Ni<sub>2</sub>GeSi [P2<sub>1</sub>/m] by PBE => unit-cell edge length a 5.291 Å, b 3.405 Å, c-axis lattice parameter 5.764 Å, mass density 6.976 g/cm3, nearest-neighbor distance averaged over all atoms 2.316 Å, conventional-cell β 90.06 degrees
B<sub>12</sub>P<sub>6</sub>As<sub>3</sub>Bi<sub>2</sub>Sb [Pm] by r2SCAN => effective mass of electrons 0.26 m0
SnSrO<sub>2</sub> [P2<sub>1</sub>/c] by LDA (remark: doubtful: it includes the strain energy of another functional's geometry) => formation energy from the elements -2.33 eV atom⁻¹
SnGeO4 [Cmmm], (100) surface, 12.9 Å film by HSE06@PBE => electron affinity 6.99 eV
SnZrS<sub>4</sub> [I-4m2] by HSE06@PBE => calculated E<sub>g</sub> 1.72 eV
TaLaMg<sub>2</sub>O<sub>6</sub> [R-3] by PBE0@PBE => calculated largest E<sub>g</sub> near the Fermi energy 6.905 eV, calculated energy gap between occupied and unoccupied states 6.905 eV
CrO<sub>3</sub> (chromic anhydride) [Ama2], phosphorus at the oxygen position (site 3 of 3), biaxial ε<sub>∥</sub> = -1.2% on (001), 16.7% P by rVV10 (remark: doubtful) => largest on-site spin moment 1.913 μ_B
CuPt-ordered GaInSb<sub>2</sub>(11-20) surface, film 4.5 angstroms in thickness by PBE (remark: doubtful: it includes the strain energy of another functional's geometry) => surface energy 0.29 J/m2
L21 MnCo<sub>2</sub>Ti by PW91 => net spin moment 1.23 μ_B/atom
ZrHf<sub>3</sub>O<sub>8</sub> [I-42m], neutral interstitial oxygen, supercell of 24 atoms by LDA => calculated largest E<sub>g</sub> near the Fermi energy 4.042 eV, calculated energy gap between occupied and unoccupied states 4.042 eV
Ti<sub>2</sub>CN(100) surface [Pmmn], film 4.5 angstroms in thickness by PBEsol => nearest-neighbor distance averaged over all atoms 2.062 Å, height difference between the highest and lowest nuclei in the film 3.083 Å, shortest interatomic distance 2.017 Å
Ga<sub>3</sub>InTe<sub>2</sub>Se<sub>2</sub> [P3m1], neutral indium on the tellurium site (next to 3 Ga), relative to the pure elements, supercell of 32 atoms by PBE+D3 (remark: doubtful: it includes the strain energy of another functional's geometry) => ΔE<sub>f</sub> 1.81 eV
Sn<sub>3</sub>S<sub>4</sub>Se<sub>2</sub> [P3m1] by PBE+D3(BJ) => formation energy from the elements -0.48 eV atom⁻¹
epsilon-indium(II) selenide, mercury at the indium position (site 2 of 2), 1 in every 16 substituted by vdW-DF-C09 => calculated energy gap between occupied and unoccupied states 0.000 eV
CsCNS(100) surface [Pnma], film 7.9 angstroms in thickness by revTPSS => VBM depth below vacuum 5.49 eV
Al<sub>2</sub>CO (aluminium monoxycarbide) [R3m], (11-20)-oriented surface, film 6.5 angstroms in thickness by SevenNet-l3i5 (machine-learned potential) => surface energy 1.35 J/m2
alpha-lithium iodate, neutral lithium vacancy defect, supercell of 30 atoms by MS2 => calculated largest E<sub>g</sub> near the Fermi energy 3.537 eV, calculated energy gap between occupied and unoccupied states 0.000 eV [experiment: undoped LiIO3 (P63): optical gap = 4.0 eV (single crystal, approximate one-photon absorption edge)]
zinc-blende indium monoantimonide [F-43m], hafnium at the indium position, 1 in every 16 substituted by PBE => total magnetization of the cell 0.925 μ_B, largest on-site spin moment 0.677 μ_B
MoWGe<sub>2</sub>, (10-10) film, thickness ≈ 8 Å, P substituted for the outermost Ge by r2SCAN => work function 4.71 eV
Al<sub>4</sub>AsPBi<sub>2</sub> [Pm] by PET-MAD-S 1.6 (machine-learned potential) => V/N 26.7 Å3/atom
rock-salt AgCl [Fm-3m], neutral Ag interstitial, 32-atom cell by PBE => largest atomic shift in the host crystal 0.396 Å
Ba2S3 [I41md], (110) surface, 8.3 Å film by LDA => VBM depth below vacuum 4.62 eV
ZnCdTe<sub>2</sub> [P3m1], ε<sub>biaxial</sub> = -0.5%, strain plane (0001) by HSE06 => calculated largest E<sub>g</sub> near the Fermi energy 1.447 eV, calculated energy gap between occupied and unoccupied states 1.447 eV
ε-SnCu<sub>3</sub>(100) surface [Pmmn], film 6.4 angstroms in thickness by WC => work function 4.55 eV